First-principles data

According to r²SCAN+U+rVV10, Cs₂NiVBr₆ (Fm-3m) has a calculated minimum vertical gap between the valence and conduction bands of 1.92 eV.